amorphous InGaZnO4 cooled from the melt at 3 K/ps, O atom (bonded to 1 In, 1 Ga and 2 Zn; 2.88 Å from the defect) at an O vacancy holding two H (charge 0; as two H on metals; the missing O was bonded to 3 Ga; nearest metals Ga at 1.6 Å, Ga at 2.1 Å, Ga at 2.8 Å, Ga at 2.9 Å and Zn at 3.3 Å) | HSE06 on r2SCAN geometries (remark: such values missed their lab check; a learned potential made the glass; includes a lasting rearrangement of the glass) | electric quadrupole coupling constant C_Q of the O-17 nucleus: -2.66 MHz